First-principles data

| crystal | case | functional | remark | result |
|---|---|---|---|---|
| amorphous InGaZnO$_4$ with a low mass density of 4.75 g cm⁻³ | In atom (bonded to 5 O; 3.81 Å from the defect) at an O vacancy holding two H (charge 0; as two H on metals; the missing O was bonded to 2 In and 1 Zn; nearest metals In at 2.1 Å, In at 2.5 Å, Zn at 2.5 Å, Zn at 2.6 Å and Zn at 3.7 Å) | LAK on r2SCAN geometries | such values missed their lab check, which had only other elements; a learned potential made the glass | quadrupole coupling C_Q of ¹¹⁵In 222 MHz |
| amorphous indium gallium zinc oxide with an atomic ratio of In:Ga:Zn = 4:2:3 | In atom (bonded to 6 O at 2.09 to 2.31 Å), defect-free, quenched sample 2 | r2SCAN with semicore states | such values missed their lab check, which had only other elements; a learned potential made the glass | quadrupole coupling C_Q of ¹¹⁵In -140 MHz |
| amorphous indium gallium zinc oxide with an atomic ratio of In:Ga:Zn = 3:1:2 | In atom (bonded to 6 O at 2.08 to 2.32 Å), defect-free, quenched sample 4 | LAK on r2SCAN geometries | such values missed their lab check, which had only other elements; a learned potential made the glass | quadrupole coupling C_Q of ¹¹⁵In -149 MHz |
| amorphous indium gallium zinc oxide with an atomic ratio of In:Ga:Zn = 3:1:1 | In atom (bonded to 5 O and 1 H; to 6 O without the defect; 1.92 Å from the defect) at interstitial H (charge -1; as H on metal; nearest metals In at 1.9 Å, In at 1.9 Å, Ga at 2.7 Å, Zn at 3.0 Å and Zn at 3.0 Å) | LAK on r2SCAN geometries | such values missed their lab check, which had only other elements; a learned potential made the glass; usually not the lowest form at this charge; includes a lasting rearrangement of the glass | quadrupole coupling C_Q of ¹¹⁵In -156 MHz |
| amorphous indium gallium zinc oxide with an atomic ratio of In:Ga:Zn = 10:1:1 | In atom (with a share of the trapped electrons; neighbours O at 2.11, 2.15, 2.16 and 2.16 Å; nearest metal In at 3.05 Å; 1.97 Å from the defect) at an O vacancy (charge 0; the missing O was bonded to 4 In; nearest metals In at 2.0 Å, In at 2.0 Å, In at 2.5 Å, In at 3.0 Å and Zn at 3.4 Å) | LAK on r2SCAN geometries | such values missed their lab check, which had only other elements; a learned potential made the glass; it may ionize in a larger cell | quadrupole coupling C_Q of ¹¹⁵In -173 MHz; field-gradient asymmetry η 0.71 |
| In$_2$O$_3$ in the amorphous state | In atom (bonded to 5 O at 2.09 to 2.16 Å), defect-free, quenched sample 3 | DFT-r2SCAN | such values missed their lab check, which had only other elements; a learned potential made the glass; the sign means little, as η is near 1 | quadrupole coupling C_Q of ¹¹⁵In -187 MHz; field-gradient asymmetry η 0.95 |
| amorphous In-Ga-Zn oxide (In:Ga:Zn = 2:2:1) | In atom (bonded to 5 O and 1 H; to 6 O without the defect; 1.93 Å from the defect) at interstitial H (charge -1; as H on metal; nearest metals Zn at 1.6 Å, In at 1.9 Å, In at 3.0 Å, Zn at 3.3 Å and Zn at 3.3 Å) | DFT-r2SCAN | such values missed their lab check, which had only other elements; a learned potential made the glass; usually not the lowest form at this charge; includes a lasting rearrangement of the glass | quadrupole coupling C_Q of ¹¹⁵In -136 MHz; field-gradient asymmetry η 0.10 |
| non-crystalline In-Zn oxide of metal composition In:Zn = 1:1 | In atom (neighbours O at 2.04, 2.06 and 2.10 Å; H at 1.75 Å; nearest metal Zn at 2.97 Å; 1.75 Å from the defect) at interstitial H (charge -1; as H on metal; nearest metals In at 1.7 Å, In at 1.9 Å, In at 2.7 Å, In at 2.8 Å and In at 3.4 Å) | DFT-r2SCAN | such values missed their lab check, which had only other elements; a learned potential made the glass; usually not the lowest form at this charge | quadrupole coupling C_Q of ¹¹⁵In 147 MHz; field-gradient asymmetry η 0.32 |
| amorphous In-Ga-Zn oxide (In:Ga:Zn = 2:1:3) | In atom (bonded to 6 O; 2.93 Å from the defect) at interstitial H (charge -1; as H on metal; nearest metals In at 1.8 Å, In at 2.5 Å, In at 2.9 Å, In at 3.2 Å and Zn at 3.3 Å) | HSE06 on r2SCAN geometries | such values missed their lab check, which had only other elements; a learned potential made the glass; usually not the lowest form at this charge | quadrupole coupling C_Q of ¹¹⁵In -105 MHz |
| amorphous In-Ga oxide (In:Ga = 1:1) | In atom (bonded to 6 O at 2.13 to 2.32 Å), defect-free, quenched sample 4 | HSE06 on r2SCAN geometries | such values missed their lab check, which had only other elements; a learned potential made the glass | quadrupole coupling C_Q of ¹¹⁵In -215 MHz |
| amorphous In-Ga oxide (In:Ga = 3:1) | In atom (bonded to 6 O at 2.06 to 2.60 Å), defect-free, quenched sample 4 | DFT-r2SCAN | such values missed their lab check, which had only other elements; a learned potential made the glass | quadrupole coupling C_Q of ¹¹⁵In 238 MHz; field-gradient asymmetry η 0.85 |